crystal; space group; system; functional; remark; me* [mₑ]
Na4BaAs2; R-3m; +2% equibiaxial strain in (10-10); HLE16; -; 0.18
Mn2Cl2BrI; R3m; -; r2SCAN+rVV10; -; 1.63
Pb2BiNbO6; R3; -; DFT-LDA; -; 0.82
AlN; F-43m; shear strain of +4.5% between the [110] and [001] directions; DFT-LDA; doubtful; 0.37